The reaction O-H* + Ru(EtCp)2 → O-Ru(EtCp)* + EtCpH (Ru(EtCp)2 = bis(ethylcyclopentadienyl)ruthenium) at a full inhibitor layer of (dimethylamino)trimethylsilane (bound by SiMe3(NMe2) + H* → SiC3H9* + C2H7N; 2.8 per nm²) on amorphous SiO2 with 4.1 OH per nm² (1.45 nm² cell, gas at 10 Pa) was studied in transition-state theory on optB88-vdW//r2SCAN+rVV10 (remark: not checked against measurements; a higher saddle may lie on the way; an unconfirmed saddle; one patch of a glass that a learned potential made; the slab has a lower form; with estimated vibrations), where its log10 of the net turnover frequency in s⁻¹ at 150 °C, neglecting competing reactions equals -42.3, its log10 of the net turnover frequency in s⁻¹ at 250 °C, neglecting competing reactions equals -34.9 and its log10 of the net turnover frequency in s⁻¹ at 350 °C, neglecting competing reactions equals -29.8.

The reaction MoOF4 → MoOF3* + F* at a full inhibitor layer of acetylacetone (enol) (bound by Hacac + NH2* → C5H7O2* + NH3; 3.4 per nm²), less one molecule per cell, on amorphous Si3N4 surface with 4.3 NH2 nm⁻² and 4.3 NH nm⁻² (1.16 nm² surface unit cell, gas-phase pressure of 10 Pa) was studied in transition-state theory on r2SCAN+rVV10 (remark: not checked against measurements; an unconfirmed saddle; its edge-sharing tetrahedra may be unusually reactive; one patch of a glass that a learned potential made; other bonds change too; the slab has a lower form; with estimated vibrations), where its log10 of the net turnover frequency in s⁻¹ at 250 °C, neglecting competing reactions equals -9.3, its log10 of the net turnover frequency in s⁻¹ at 400 °C, neglecting competing reactions equals -7.7 and its log10 of the net turnover frequency in s⁻¹ at 550 °C, neglecting competing reactions equals -6.7.

Within transition-state theory on rev-vdW-DF2//r2SCAN+rVV10, the reaction MoCl5 → MoCl4* + Cl* at a full inhibitor layer of acetylacetone (enol) (bound by Hacac → C5H7O2* + ½ H2; 2.4 per nm²) on pristine Pt(111) (1.67 nm² surface unit cell, gas-phase pressure of 10 Pa) (remark: not checked against measurements; a higher saddle may lie on the way; a surface atom is drawn up, over an unknown barrier; an unconfirmed saddle; the inhibitors move aside, over an unknown barrier; the product can fall back, so it assumes a further step that takes 1 s; with estimated vibrations) is found to have a log10 of the net turnover frequency in s⁻¹ at 250 °C, neglecting competing reactions of -21.6, a log10 of the net turnover frequency in s⁻¹ at 400 °C, neglecting competing reactions of -19.9 and a log10 of the net turnover frequency in s⁻¹ at 550 °C, neglecting competing reactions of -18.7.

Within transition-state theory on optB88-vdW//r2SCAN+rVV10, the reaction MoCp2H2 → C10H11Mo* + H* (by C-H scission; MoCp2H2 = bis(cyclopentadienyl)dihydridomolybdenum) at a full inhibitor layer of (dimethylamino)trimethylsilane (bound by SiMe3(NMe2) → SiC5H14N* + ½ H2; 2.0 per nm²) on pristine W(110) (1.48 nm² surface unit cell, gas-phase pressure of 10 Pa) (remark: not checked against measurements; from a constrained structure, not a true saddle; other bonds change too; the inhibitors move aside, over an unknown barrier; the top may be a constrained point on the way into the layer; with estimated vibrations) is found to have a log10 of the net turnover frequency in s⁻¹ at 150 °C, neglecting competing reactions of -20.3, a log10 of the net turnover frequency in s⁻¹ at 250 °C, neglecting competing reactions of -16.6 and a log10 of the net turnover frequency in s⁻¹ at 350 °C, neglecting competing reactions of -14.0.

Within transition-state theory on optB88-vdW//r2SCAN+rVV10, the reaction Ru(C6H6)(chd) → C12H13Ru* + H* (by C-H scission; Ru(C6H6)(chd) = (benzene)(1,3-cyclohexadiene)ruthenium) at a full inhibitor layer of butanethiol (bound by BuSH → C4H9S* + ½ H2; 5.7 per nm²), less one molecule per cell, on bare Ru(0001) (1.57 nm² cell, gas at 10 Pa) (remark: not checked against measurements; an unconfirmed saddle; assumes that the H is carried off; with estimated vibrations) is found to have a log10 of the net turnover frequency in s⁻¹ at 150 °C, neglecting competing reactions of -10.0, a log10 of the net turnover frequency in s⁻¹ at 250 °C, neglecting competing reactions of -8.3 and a log10 of the net turnover frequency in s⁻¹ at 350 °C, neglecting competing reactions of -7.2.

The reaction O-H* + Hf(NEtMe)4 → O-Hf(NEtMe)3* + HNEtMe (Hf(NEtMe)4 = tetrakis(ethylmethylamido)hafnium) at a full inhibitor layer of acetylacetone (enol) (bound by Hacac + OH* → C5H7O2* + H2O; 3.3 per nm²), less one molecule per cell, on amorphous HfO2 with 6.7 OH/nm² (1.19 nm² surface unit cell, gas-phase pressure of 10 Pa) was studied in transition-state theory on optB88-vdW//r2SCAN+rVV10 (remark: not checked against measurements; crowded by its periodic images; one patch of a glass that a learned potential made; with estimated vibrations), where its log10 of the net turnover frequency in s⁻¹ at 150 °C, neglecting competing reactions equals -15.2, its log10 of the net turnover frequency in s⁻¹ at 250 °C, neglecting competing reactions equals -13.9 and its log10 of the net turnover frequency in s⁻¹ at 350 °C, neglecting competing reactions equals -13.1.

Within transition-state theory on HSE06-D3(BJ)//r2SCAN+rVV10, the reaction OH* + imidazole → N2C3H3* + H2O on amorphous Al2O3 with 7.2 OH/nm² (1.11 nm² surface unit cell, gas-phase pressure of 10 Pa) (remark: r2SCAN+rVV10 missed its lab check on sticking probabilities; one patch of a glass that a learned potential made; other bonds change too; the slab has a lower form) is found to have a log10 of the net turnover frequency in s⁻¹ at 150 °C, neglecting competing reactions of -10.2, a log10 of the net turnover frequency in s⁻¹ at 250 °C, neglecting competing reactions of -5.3, a log10 of the net turnover frequency in s⁻¹ at 350 °C, neglecting competing reactions of -3.4 and a log10 of the net turnover frequency in s⁻¹ at 450 °C, neglecting competing reactions of -2.5.

Within transition-state theory on r2SCAN+rVV10, the reaction [C5H14NSi]* + Hf(NMe2)4 → NMe2* + [C5H14NSi]Hf(NMe2)3* (Hf(NMe2)4 = tetrakis(dimethylamido)hafnium) at a full inhibitor layer of (dimethylamino)trimethylsilane (bound by SiMe3(NMe2) → SiC5H14N* + ½ H2; 2.0 per nm²) on pristine Mo(110) (1.54 nm² surface unit cell, gas-phase pressure of 10 Pa) (remark: not checked against measurements; with estimated vibrations) is found to have a log10 of the net turnover frequency in s⁻¹ at 150 °C, neglecting competing reactions of -26.3, a log10 of the net turnover frequency in s⁻¹ at 250 °C, neglecting competing reactions of -22.5 and a log10 of the net turnover frequency in s⁻¹ at 350 °C, neglecting competing reactions of -19.8.